a rocksalt MgO/BeO (001) superlattice (4:2 cation layers per repeat, no external stress) was studied in GGA-PBEsol (remark: not checked against measurements; the rock-salt cell is probably only metastable), where its ΔE vs. 0.667 rocksalt MgO + 0.333 wurtzite BeO equals 244.5 meV per formula unit.